formula  functional  aluminum-bromine distance in the activated complex (bond being broken) [Å]  magnitude of the imaginary frequency at the transition state in the rigid-slab approximation [cm⁻¹]  q_ads(TS), net Bader charge [e]  E_ZPE(TS) − E_ZPE(IS) [eV]
AlBr2I* ⟶ AlBrI* + Br* at the Al-terminated (110) facet of γ-phase TiAl  rev-vdW-DF2  3.06  45  -1.42  -0.01
the reaction Al(N(CH3)2)Br* → Al(N(CH3)2)* + Br* on Al-terminated Al3Ti(110)  rev-vdW-DF2  3.57  35  -1.21  -0.02